Computed values

| Compound | Case | Method | Remark | Energy of the substitutional Zr above the most stable state of Zr there [eV] | Energy of the pair of substitutional Zr and a vacancy on Mo sites above the most stable state of Zr there [eV] |
|---|---|---|---|---|---|
| Zr diffusion along the coincidence interface of Mo(001) with TiN(001) | matched at 8:9 surface cells, rotated by 45°, TiN strained by -0.7% and -0.7% | RPBE | the same calculation in r2SCAN missed its lab check; an idealized interface | 0.00 | 0.82 |